First-principles data

Crystal  Symmetry  Case  Method  Remark  Result
Sr4Sb2O  I4mm  -  SevenNet-l3i5 (machine-learned potential)  without LO-TO splitting  highest zone-center phonon frequency 294 cm⁻¹
Al3B2P3As2  R3m  (0001) in-plane biaxial strain of +0.75%  r2SCAN  without LO-TO splitting  highest zone-center phonon frequency 743 cm⁻¹
1T-ZrTe2  -  under uniaxial strain of +3% in the [11-20] direction  LDA (VWN)  -  density of states within about 0.2 eV of the Fermi level 0.307 states/eV per atom; mean Fermi velocity 4.088 10⁵ m/s
ordered Fe2Sb0.5As0.5  Imma  -  r2SCAN+SOC  -  net magnetic moment 1.81 μB per atom
Mg2PtZn  P4/mmm  -  TM  -  density of states within about 0.2 eV of the Fermi level 0.301 states/eV per atom
ScSnTe  P4/nmm  at 4 GPa  PBEsol+SOC  -  density of states within about 0.2 eV of the Fermi level 0.493 states/eV per atom
SrRh2SiAs  I4mm  -  HSE06  -  lowest optical phonon at the zone centre (negative if imaginary) 131.6 cm⁻¹
CdIn4P4Se  R3m  at the lattice parameters of CdGa4P4Se  HSE06  -  calculated band gap 1.99 eV
CuAl5  P-62m  -  MS1  -  density of states within about 0.2 eV of the Fermi level 0.394 states/eV per atom
TlCdBiCl6  P312  -  PBEsol  -  hole mass (harmonic mean over directions) 2.032 m_e; shear modulus (Hill average) 5.74 GPa; Young's modulus (Hill average) 15.47 GPa; elastic constant C11 32.84 GPa; elastic constant C12 20.15 GPa
trigonal BaSi2  P-3m1  -2.25% biaxial strain in the (11-20) plane  r2SCAN  doubtful: two programs disagree under PBEsol  strain normal to the (11-20) plane 1.178 %
Ag2TiSeTe2  Cmc21  -  r2SCAN+SOC  -  volume 29.3 Å³ per atom